Compound & Symmetry & Case & Method & Remark & Result & measured \\
\hline
MnRh & Pm-3m & - & DFT-PBE & - & bulk modulus 184 GPa & - \\
ordered Nb0.5Ta0.5N & P-6m2, hexagonal & P-6m2 configuration, 25% heteroatomic pairs & LAK & - & volume 11.2 Å³/atom & - \\
Fe3Pt2Ni5 & C2/m & +4.5% biaxial strain in the (001) plane & DFT-PBEsol & - & density of states within about 0.2 eV of the Fermi level 1.230 states/eV per atom; spin polarisation near the Fermi level -66.90 %; largest spin moment on one atom 2.901 μB & - \\
CuGaPCl & I212121, orthorhombic & -0.5% equibiaxial strain in (001) & PET-OMAD-S (machine-learned potential) & - & energy relative to the unstrained cell 0.288 meV/atom; mean in-plane stress, positive in tension -0.444 GPa & - \\
Sr3Co2O5 & Immm, orthorhombic & - & PBE+U & - & formation energy -2.33 eV/atom & - \\
Ga5N4As & R3m, rhombohedral & - & PET-OMat-S (machine-learned potential) & - & volume 13.6 Å³/atom & - \\
VSnS2Se2 & P3m1, trigonal & -1.6% equibiaxial strain in (0001) & DFT (LDA) & - & density of states within about 0.2 eV of the Fermi level 0.389 states/eV per atom; spin polarisation near the Fermi level 40.17 %; largest spin moment on one atom 0.991 μB; energy relative to the unstrained cell 4.056 meV/atom; mean in-plane stress, positive in tension -2.167 GPa & - \\
ordered Zr0.75Ti0.25N & Pm-3m, cubic & - & DFT-PBE & - & density of states within about 0.2 eV of the Fermi level 0.381 states/eV per atom & - \\
TiTaGe2Si2 & F222, orthorhombic & - & DFT (LDA) & - & volume 14.6 Å³/atom & - \\
InGa3AlP5 & R3m, rhombohedral & +2.25% equibiaxial strain in (0001) & DFT-r2SCAN & - & theoretical band gap 1.37 eV & - \\
Co3NiB2 & Fmm2 & -0.75% uniaxial strain along [010] & PET-OMat-S (machine-learned potential) & - & energy relative to the unstrained cell 0.569 meV/atom; uniaxial stress, positive in tension -2.717 GPa & - \\
ordered GaP0.875Sb0.125 & Cm, monoclinic & - & GFN1-xTB (tight binding) & - & lowest optical phonon at the zone centre (negative if imaginary) 32.43 cm⁻¹ & - \\
VCrN2 & P63/mmc, hexagonal & - & PET-OMat-S (machine-learned potential) & without LO-TO splitting & highest zone-center phonon frequency 690 cm-1 & - \\
Hf5C2N3 & I4/mmm, tetragonal & - & PET-OMat-S (machine-learned potential) & - & shear modulus (Hill average) 160.1 GPa; Young's modulus (Hill average) 393.6 GPa; elastic constant C11 448.9 GPa; elastic constant C12 172.4 GPa; elastic constant C13 108.3 GPa; elastic constant C33 503.7 GPa & - \\
ZnSe (zinc monoselenide) & - & - & DFT-PBEsol & - & density 5.341 g/cm³; mean distance to the nearest neighbour 2.443 Å; lattice constant a 5.641 Å; mean distance from the Se site to its 4 nearest neighbours 2.443 Å & density 5.27 g/cm³ (300 K), a = 5.66 Å (cF8) \\
AgAuBr2 & P3m1, trigonal & pressurized to 0.5 GPa & PBE+D3(BJ) & - & lattice constant a 4.185 Å; lattice constant c 13.63 Å; density 7.465 g/cm³; mean distance to the nearest neighbour 2.749 Å; shortest distance from Au to its first shell of neighbours 2.793 Å; longest distance from Au to its first shell of neighbours 2.828 Å & - \\
ordered Si0.5Ge0.5 & Cm, monoclinic & -1% equibiaxial strain in (010) & vdW-DF-C09 & - & theoretical band gap 0.42 eV & Si0.5Ge0.5 (alloy, amorphous): optical gap 1.43 eV (film, hydrogenated a-Si,Ge:H, about 50 at.% Ge, magnetron sputtered, Tauc plot) \\
Mg4SeTe3 & Cm & - & DFT-PBEsol & - & theoretical band gap 2.15 eV & - \\
MoReSe4 & P-6m2, hexagonal & - & rev-vdW-DF2 & - & density of states within about 0.2 eV of the Fermi level 0.620 states/eV per atom & - \\
Co2NiCu2 & P3m1, trigonal & uniaxially strained by -0.75% along [0001] & PET-OMat-S (machine-learned potential) & - & volume 11.2 Å³/atom & - \\
Ta6O13 & C2/m, monoclinic & under biaxial strain of +2.4% in the (001) plane, other dimensions fixed & DFT-PBE & - & mean distance to the nearest neighbour 1.968 Å; shortest distance from Ta to its first shell of neighbours 1.822 Å; longest distance from Ta to its first shell of neighbours 2.181 Å & - \\
Cs3SbAsBr9 & P3m1 & on the lattice of Cs3SbAsI9 & PBE+D3(BJ) & - & hole mass (harmonic mean over directions) 2.263 m_e & - \\
HfZrNb2O8 & P2 & on the lattice of HfZrTi2O8 & DFT (LDA) & doubtful & density of states within about 0.4 eV of the Fermi level 0.507 states/eV per atom & - \\
SeCl4 (selenium(IV) chloride) & P212121, orthorhombic & - & TASK & doubtful & mean electron effective mass 1.98 m_e & - \\
Hf3CN2 & C2/m, monoclinic & - & SCAN & doubtful: it includes the strain energy of another functional's geometry & energy relative to the C2/m order with 44% unlike pairs -5.046 meV/atom & - \\
ZrSi2O6 & C222 & +3% biaxial strain in the (010) plane & PET-MAD-S 1.6 (machine-learned potential) & - & volume 17.3 Å³/atom & - \\
Ag2Ni3Sn2 & C2/m & +1.5% uniaxial strain along [010], other dimensions held & DFT-PBE & - & mean distance to the nearest neighbour 2.604 Å; shortest distance from Ag to its first shell of neighbours 2.668 Å; longest distance from Ag to its first shell of neighbours 2.880 Å & - \\
BaIn2Te4 & - & sheet, on the lattice of BaBi2Te4 & PBE0@PBE & - & theoretical band gap 1.91 eV & - \\
TaNbVN3 & P-6 & +2% biaxial strain in the (11-20) plane & PET-OMat-S (machine-learned potential) & - & volume 11.2 Å³/atom & - \\
LaYAl2O6 & I-42m, tetragonal & - & BLYP & doubtful: it includes the strain energy of another functional's geometry & formation energy -3.43 eV/atom & - \\
SrHfO3 (strontium hafnium oxide) & Cmcm, orthorhombic & - & DFT-PBE & - & theoretical band gap 3.99 eV & SrHfO3 (cubic perovskite, Pm-3m): band gap 6.1 eV \\
FeAg & R-3m, rhombohedral & +1.6% equibiaxial strain in (10-10) & DFT (LDA) & - & net magnetic moment 1.38 μB/atom & - \\